Calculated properties

Rb2KCrI6 (space group R-3, rhombohedral) / HSE06 / max. abs. magnetic moment per Cr atom (within atomic spheres) 3.19 Bohr magnetons
AuRu(SO4)2 (space group P-1, triclinic) / HSE06 / max. abs. magnetic moment per Ru atom (within atomic spheres) 0.64 Bohr magnetons
Ag3HfBr2F6 (space group C2/m, monoclinic) / HSE06 / max. abs. magnetic moment per Ag atom (within atomic spheres) 0.38 Bohr magnetons / max. abs. magnetic moment per Br atom (within atomic spheres) 0.14 Bohr magnetons
La5Nb2O12 (space group C2/m, monoclinic) / HSE06 / max. abs. magnetic moment per Nb atom (within atomic spheres) 0.21 Bohr magnetons
Rb2LiCeI6 (space group Fm-3m) / HSE06 / max. abs. magnetic moment per Ce atom (within atomic spheres) 1.00 Bohr magnetons
CaYNb2O7 (space group Imma, orthorhombic) / HSE06 / max. abs. magnetic moment per Nb atom (within atomic spheres) 0.46 Bohr magnetons
SrAmVO4 (space group I4mm) / HSE06 / max. abs. magnetic moment per Am atom (within atomic spheres) 5.48 Bohr magnetons / max. abs. magnetic moment per V atom (within atomic spheres) 1.43 Bohr magnetons
CuCN2 (space group Cmcm, orthorhombic) / HSE06 / max. abs. magnetic moment per Cu atom (within atomic spheres) 0.64 Bohr magnetons
MnFe2Cl8 (space group C2/m, monoclinic) / HSE06 / max. abs. magnetic moment per Mn atom (within atomic spheres) 4.46 Bohr magnetons / max. abs. magnetic moment per Fe atom (within atomic spheres) 3.88 Bohr magnetons / max. abs. magnetic moment per Cl atom (within atomic spheres) 0.20 Bohr magnetons
CuNi4Se8 (space group F-43m, cubic) / HSE06 / max. abs. magnetic moment per Ni atom (within atomic spheres) 0.80 Bohr magnetons / max. abs. magnetic moment per Se atom (within atomic spheres) 0.20 Bohr magnetons / max. abs. magnetic moment per Cu atom (within atomic spheres) 0.12 Bohr magnetons
Cu2NiPS4 (space group I-4) / HSE06 / max. abs. magnetic moment per Ni atom (within atomic spheres) 0.88 Bohr magnetons
Ba2Fe3F10 (space group P21/c, monoclinic) / HSE06 / max. abs. magnetic moment per Fe atom (within atomic spheres) 3.46 Bohr magnetons
AgSO4 (space group Pnma) / HSE06 / max. abs. magnetic moment per Ag atom (within atomic spheres) 0.56 Bohr magnetons
Ba3MgRhO6 (space group R-3c) / HSE06 / max. abs. magnetic moment per Rh atom (within atomic spheres) 0.59 Bohr magnetons
K2VW3O12 (space group C2/m, monoclinic) / HSE06 / max. abs. magnetic moment per V atom (within atomic spheres) 0.77 Bohr magnetons
SrAcCrO4 (space group I4mm) / HSE06 / max. abs. magnetic moment per Cr atom (within atomic spheres) 2.39 Bohr magnetons
NiCoF4 (space group Cmmm, orthorhombic) / HSE06 / max. abs. magnetic moment per Co atom (within atomic spheres) 2.65 Bohr magnetons / max. abs. magnetic moment per Ni atom (within atomic spheres) 1.76 Bohr magnetons
Zn2NiV3O8 (space group C2, monoclinic) / HSE06 / max. abs. magnetic moment per Ni atom (within atomic spheres) 1.69 Bohr magnetons / max. abs. magnetic moment per V atom (within atomic spheres) 1.48 Bohr magnetons
SnMoF5 (space group C2/c, monoclinic) / HSE06 / max. abs. magnetic moment per Mo atom (within atomic spheres) 1.74 Bohr magnetons
PdV4S8 (space group P63/mmc, hexagonal) / HSE06 / max. abs. magnetic moment per V atom (within atomic spheres) 1.31 Bohr magnetons
TiBr2Cl (space group Amm2) / HSE06 / max. abs. magnetic moment per Ti atom (within atomic spheres) 0.74 Bohr magnetons
Ba4SrMo3O12 (space group Immm, orthorhombic) / HSE06 / max. abs. magnetic moment per Mo atom (within atomic spheres) 0.94 Bohr magnetons
Mg2PaOsO8 (space group Cmmm, orthorhombic) / HSE06 / max. abs. magnetic moment per Os atom (within atomic spheres) 0.40 Bohr magnetons
TlNiAtO6 (space group P312, trigonal) / HSE06 / max. abs. magnetic moment per Ni atom (within atomic spheres) 1.70 Bohr magnetons
Cs2IrI2Br4 (space group I4/mmm, tetragonal) / HSE06 / max. abs. magnetic moment per Ir atom (within atomic spheres) 0.47 Bohr magnetons
CeZr2F11 (space group Ibam, orthorhombic) / HSE06 / max. abs. magnetic moment per Ce atom (within atomic spheres) 0.95 Bohr magnetons
TlCeNiF6 (space group P-31c, trigonal) / HSE06 / max. abs. magnetic moment per Ni atom (within atomic spheres) 1.76 Bohr magnetons / max. abs. magnetic moment per Ce atom (within atomic spheres) 0.94 Bohr magnetons
Cs3Mn4P12O36 (space group Cm, monoclinic) / HSE06 / max. abs. magnetic moment per Mn atom (within atomic spheres) 4.29 Bohr magnetons
KBa2F6 (space group Immm) / HSE06 / max. abs. magnetic moment per F atom (within atomic spheres) 0.31 Bohr magnetons
Li6CoO4 (space group P42/nmc, tetragonal) / HSE06 / max. abs. magnetic moment per Co atom (within atomic spheres) 2.48 Bohr magnetons
TlMoH2Cl8 (space group P-1, triclinic) / HSE06 / max. abs. magnetic moment per Mo atom (within atomic spheres) 0.69 Bohr magnetons
Zn2Pt2O7 (space group Fd-3m, cubic) / HSE06 / max. abs. magnetic moment per O atom (within atomic spheres) 0.36 Bohr magnetons / max. abs. magnetic moment per Pt atom (within atomic spheres) 0.28 Bohr magnetons